1. CoHf3Zr [Cmmm]: r²SCAN imaginary part of the interband dielectric function at 0.5 eV 72, imaginary part of the interband dielectric function at 0.75 eV 49, imaginary part of the interband dielectric function at 1 eV 39, imaginary part of the interband dielectric function at 1.25 eV 31, imaginary part of the interband dielectric function at 1.5 eV 26, imaginary part of the interband dielectric function at 2 eV 23
2. MoS10Ta4 [Cm]: r2SCAN+rVV10 (remark: metallic, and in good metals electrons carry most of the heat) ratio of bulk to shear moduli (K/G) 1.57, P-wave velocity VP 3.94 km s⁻¹, transverse acoustic velocity 2.31 km s⁻¹, Debye-averaged speed of sound 2.56 km s⁻¹, TD 284 K, minimum lattice contribution to the thermal conductivity 0.66 W m⁻¹ K⁻¹
3. GeS3Y4 [I4/mmm]: r²SCAN R at λ = 450 nm 27 %, R at λ = 550 nm 29 %, R at λ = 633 nm 24 %, R at λ = 650 nm 23 %
4. OPuSe [P4/nmm]: r²SCAN Se 4p orbital occupancy per atom 4.3, DOS-weighted average of E − E_VBM over occupied Se 4p states -2.27 eV